Simulation summary

compound & space group & case & functional & remark & result \\
\hline
FeCoMn$_2$ & Fm-3m & - & GGA-PBE & - & volume 11.4 Å³/atom \\
Ta$_5$TiC$_6$ & Cmmm & +1.5% strain along [100], no Poisson relaxation & GGA-PBEsol & doubtful & density of states within about 0.4 eV of the Fermi energy 0.309 states/eV per atom \\